{"compound": "RbCmPo2", "space_group": "R-3m", "method": "r2SCAN+rVV10 shifted to the HSE06 gap", "calculated optical absorption onset relative to Eg [eV]": 0.09, "direct absorption onset at α = 10 μm⁻¹ [eV]": 2.48, "direct absorption coefficient at 589 nm [per μm]": 4.7, "photovoltaic efficiency limit of a 0.5 μm film from direct optical transitions [%]": 24.9}
{"compound": "YAgSnS3", "space_group": "No. 62", "method": "r2SCAN shifted to the HSE06 gap", "calculated optical absorption onset relative to Eg [eV]": 0.32, "direct absorption onset at α = 10 μm⁻¹ [eV]": 2.51, "direct absorption coefficient at 589 nm [per μm]": 0.62, "photovoltaic efficiency limit of a 0.5 μm film from direct optical transitions [%]": 17.9}
{"compound": "La2NbO5", "space_group": "No. 87", "method": "r2SCAN shifted to the HSE06 gap", "calculated optical absorption onset relative to Eg [eV]": 0.01, "direct absorption onset at α = 10 μm⁻¹ [eV]": 2.49, "direct absorption coefficient at 589 nm [per μm]": 0.00, "photovoltaic efficiency limit of a 0.5 μm film from direct optical transitions [%]": 12.7}
{"compound": "Tl2TiI4Br2", "space_group": "No. 12", "method": "r2SCAN+rVV10 shifted to the HSE06 gap", "calculated optical absorption onset relative to Eg [eV]": 0.25, "direct absorption onset at α = 10 μm⁻¹ [eV]": 2.25, "direct absorption coefficient at 589 nm [per μm]": 4.7, "photovoltaic efficiency limit of a 0.5 μm film from direct optical transitions [%]": 21.8}
{"compound": "Y4N2Te2S", "space_group": "No. 12", "method": "r2SCAN shifted to the HSE06 gap", "calculated optical absorption onset relative to Eg [eV]": 0.09, "direct absorption onset at α = 10 μm⁻¹ [eV]": 3.02, "direct absorption coefficient at 589 nm [per μm]": 4.6, "photovoltaic efficiency limit of a 0.5 μm film from direct optical transitions [%]": 28.6}
{"compound": "LaMoO4", "space_group": "No. 125", "method": "r2SCAN+U shifted to the HSE06 gap", "calculated optical absorption onset relative to Eg [eV]": 2.06, "direct absorption onset at α = 10 μm⁻¹ [eV]": 4.08, "direct absorption coefficient at 589 nm [per μm]": 0.22, "photovoltaic efficiency limit of a 0.5 μm film from direct optical transitions [%]": 6.1}
{"compound": "Tl3Sm2TbS6", "space_group": "C2/m", "method": "r2SCAN+rVV10 shifted to the HSE06 gap", "remark": "4f levels left out", "calculated optical absorption onset relative to Eg [eV]": 0.84, "direct absorption onset at α = 10 μm⁻¹ [eV]": 3.72, "direct absorption coefficient at 589 nm [per μm]": 0.00, "photovoltaic efficiency limit of a 0.5 μm film from direct optical transitions [%]": 2.7}
{"compound": "FrTiTe2", "space_group": "C2/c", "method": "r2SCAN+rVV10 shifted to the HSE06 gap", "calculated optical absorption onset relative to Eg [eV]": 0.41, "direct absorption onset at α = 10 μm⁻¹ [eV]": 2.85, "direct absorption coefficient at 589 nm [per μm]": 0.31, "photovoltaic efficiency limit of a 0.5 μm film from direct optical transitions [%]": 14.2}